Within HSE, CaSr2BaS4 in Cmmm is found to have a ΔE_mix vs. Cmmm Sr3CaS4 and Cmmm Ba3CaS4 of -1.719 meV/atom.